DFT results

1. quartz (SiO₂) [No. 154], point defect N_O: DD-RSH-CAM (remark: the host's gap may be too wide; this method missed its lab check) transition level above valence band (+1/0) 3.51 eV, transition level below conduction band (+1/0) 7.41 eV, transition level above valence band (0/-1) 6.03 eV, transition level below conduction band (0/-1) 4.89 eV